Calculated properties

We ran PET-OMat-S (machine-learned potential) on GdYN2 (space group P4/mmm) (remark: without LO-TO splitting) and found that its top zone-centre optical mode is 398 cm^-1. When orthorhombic Mg3HgS2Se2 (space group Pmm2) is calculated with DFT (PBE), the lattice constant a is 4.190 Å, the cell length b is 8.367 Å and the c is 5.889 Å.